DFT results

Q: What does MS-PBEl give for Co2Pt (Cmcm) (-3.6% uniaxial strain along [100])?
A: The magnetic moment per atom is 1.33 μB per atom.

Task: estimate the r2SCAN result for CaMnO2 (P4/mmm) (remark: not the ground state).
Answer: magnetic moment per atom 0.91 μB per atom

Task: estimate the HSE06 result for HgMnSeTe (P3m1) (on the lattice of HgZnSeTe).
Answer: magnetic moment per atom 1.25 μB per atom

Task: estimate the LDA result for Cs2FeSe2O6 (R-3m).
Answer: magnetic moment per atom 0.36 μB per atom

Q: What does WC give for CuHf (Pm-3m) (remark: doubtful)?
A: The magnetic moment per atom is 0.00 μB per atom.

Q: What does LDA give for HoSH (P-6m2)?
A: The magnetic moment per atom is 1.32 μB per atom.

Q: What does SOGGA11 give for C2CuN2Se2 (C2/m) (at 2 GPa) (remark: doubtful)?
A: The magnetic moment per atom is 0.00 μB per atom.

Task: estimate the HSE06 result for MnPd4Pt (C2/m) (+3% biaxial strain in the (001) plane).
Answer: magnetic moment per atom 0.15 μB per atom

Q: What does HISS give for Na2IrF6 (P-31m) (at 7.5 GPa)?
A: The magnetic moment per atom is 0.11 μB per atom.

Q: What does r²SCAN+rVV10 give for Cr2FePt9 (P4/mmm)?
A: The magnetic moment per atom is 0.93 μB per atom.

Q: What does LDA give for MgRuCo2C (P4/mmm) (+3% biaxial strain in the (001) plane, other dimensions held)?
A: The magnetic moment per atom is 0.36 μB per atom.

Q: What does optPBE-vdW give for MnCo2PdNi4 (P-4m2)?
A: The magnetic moment per atom is 1.10 μB per atom.

Task: estimate the LDA result for FeTlO3 (R-3) (+0.75% shear strain between [1-100] and [11-20]).
Answer: magnetic moment per atom 0.00 μB per atom

Q: What does r2SCAN give for YCr4Cu3O12 (Im-3) (remark: doubtful)?
A: The magnetic moment per atom is 0.30 μB per atom.

Q: What does HSE06 give for Fe5Te4 (I4/m)?
A: The magnetic moment per atom is 1.56 μB per atom.

Task: estimate the PBEsol result for MnSn2 (I4/mcm) (+2.4% uniaxial strain along [001]).
Answer: magnetic moment per atom 0.70 μB per atom

Task: estimate the PBEsol result for Ta2Fe3Co (R-3m) (spins up-up-down) (remark: doubtful).
Answer: magnetic moment per atom 0.04 μB per atom

Q: What does HSE06 give for Fe3Ir2Pt4Ni3 (P2/m)?
A: The magnetic moment per atom is 1.37 μB per atom.

Task: estimate the PBEsol+U result for PdFeCl4 (I-4) (spins up-up-down-down).
Answer: magnetic moment per atom 0.00 μB per atom

Task: estimate the MS-PBEl result for MoCrIr6 (P4/mmm) (-1.5% uniaxial strain along [100]).
Answer: magnetic moment per atom 0.25 μB per atom

Q: What does LDA (VWN) give for PuPt3 (Pm-3m) (remark: doubtful)?
A: The magnetic moment per atom is 1.09 μB per atom.

Task: estimate the r2SCAN result for Co2Pd3Fe (Pmm2) (-1.5% uniaxial strain along [001], other dimensions held).
Answer: magnetic moment per atom 1.33 μB per atom

Q: What does r2SCAN give for Fe4MnGa5 (P4/mmm)?
A: The magnetic moment per atom is 1.13 μB per atom.

Task: estimate the PBEsol result for Mo2TiVO8 (Cmmm) (remark: not the ground state).
Answer: magnetic moment per atom 0.10 μB per atom

Q: What does PBEsol give for TiCrAl6 (P4/mmm)?
A: The magnetic moment per atom is 0.19 μB per atom.

Q: What does PBEsol+SOC give for PuIn2 (Cmmm) (+0.75% biaxial strain in the (100) plane) (remark: not the ground state)?
A: The magnetic moment per atom is 0.00 μB per atom.

Q: What does PBEsol+D4 give for CmS2 (P21/m) (-1.6% uniaxial strain along [001])?
A: The magnetic moment per atom is 0.00 μB per atom.

Q: What does PBEsol give for NaCrS2 (P-3m1) (on the lattice of NaCrSe2)?
A: The magnetic moment per atom is 0.75 μB per atom.

Q: What does PBEsol give for B2 FeAl (+1% uniaxial strain along [110])?
A: The magnetic moment per atom is 0.34 μB per atom.

Q: What does PBEsol give for Al2Co3 (R-3m)?
A: The magnetic moment per atom is 0.63 μB per atom.

Task: estimate the PBEsol result for YMnC (P42/mmc) (remark: not the ground state).
Answer: magnetic moment per atom 0.70 μB per atom

Task: estimate the HSE06 result for Cr2TiW2N5 (P3m1).
Answer: magnetic moment per atom 0.33 μB per atom